Calculated properties

[HSE03] WMoSe4, two-dimensional structure, isotropic in-plane strain of +2%: conduction band minimum below the vacuum level = 4.04 eV
[DFT (PBEsol)] GeSe, two-dimensional structure, isotropic in-plane strain of -1.5%: conduction band minimum below the vacuum level = 3.38 eV
[r2SCAN meta-GGA] SnSe2, sheet, -1.2% uniaxial strain in its plane, at right angles to a shortest lattice vector: conduction band minimum below the vacuum level = 5.36 eV
[DFT (PBE)] PbBi2Se4, two-dimensional structure: conduction band minimum below the vacuum level = 5.04 eV
[HSE06+D3(BJ)] Al2NCl, two-dimensional structure, isotropic in-plane strain of +1.5%: conduction band minimum below the vacuum level = 2.51 eV
[r2SCAN meta-GGA] MgSn3O4, two-dimensional structure (remark: doubtful): conduction band minimum below the vacuum level = 2.62 eV
[HSE06 hybrid DFT] NiBrI, two-dimensional structure (remark: doubtful): conduction band minimum below the vacuum level = 3.60 eV
[DFT-LDA] SnO, sheet, +0.5% biaxial strain in its plane: conduction band minimum below the vacuum level = 3.31 eV
[DFT (PBE)] GeSb2S4, two-dimensional structure (remark: doubtful): conduction band minimum below the vacuum level = 5.99 eV
[PBEsol+U] MnCl2, two-dimensional structure: conduction band minimum below the vacuum level = 3.29 eV
[DFT (PBEsol)] Sb2SeTe2, sheet, +1% biaxial strain in its plane (remark: doubtful): conduction band minimum below the vacuum level = 4.81 eV
[DFT (PBEsol)] InS, sheet, on the lattice of InSe: conduction band minimum below the vacuum level = 4.92 eV